First-principles data

| Crystal | System | Functional | Remark | Minimum segregation energy over all sites, relative to a substitutional site in bulk Mo (negative if bound) [eV] |
|---|---|---|---|---|
| Pt at the bcc Mo Σ9 (114)[1-10] symmetric tilt GB | one solute atom per 0.84 nm² | PBEsol | the same calculation in r2SCAN missed its lab check | -1.31 |